Calculated properties

According to HSE06 hybrid DFT, Si on Al's site in alpha-Al2O3 (space group R-3c) (charge 0, spin 1/2, about C3 symmetry, nucleus: Al with 6 O at 1.84 to 1.98 Å, 3.37 Å from the atom with the most spin, mean of 3 alike) (remark: this charge is never the stable one; the isotropic part lacks core polarization) has a principal ²⁷Al hyperfine value (smallest in size) of 12.8 MHz, a principal ²⁷Al hyperfine value (middle in size) of 13.0 MHz and a principal ²⁷Al hyperfine value (largest in size) of 15.7 MHz.